Calculated properties

| Crystal | Symmetry | Method | per-atom electron population of the occupied F(2p) states | F 2p-band center vs. VBM (occupied states) [eV] |
|---|---|---|---|---|
| KFeAlF6 | C2/c | r2SCAN+U | 5.7 | -5.19 |